DFT results

The 15 O atoms (those within 4 Å of the defect) at an O vacancy holding one H (charge -1; as H on metal; the missing O was bonded to 1 In, 1 Ga and 2 Zn; nearest metals Ga at 1.7 Å, Zn at 1.9 Å, In at 2.4 Å, Zn at 2.5 Å and Ga at 3.5 Å) in InGaZnO$_{4}$ (amorphous, quench rate = 3 K/ps) was studied in r2SCAN meta-GGA (remark: not checked against measurements; a learned potential made the glass; it may ionize in a larger cell; metals trap two of the electrons, and in HSE06 such forms are almost never as stable as charge +1; without the cell's charged background, about 0.2 eV higher per unit of positive charge), where its mean initial-state O 1s core-level shift (CLS) in binding energy vs. the same atoms without the defect equals -0.21 eV.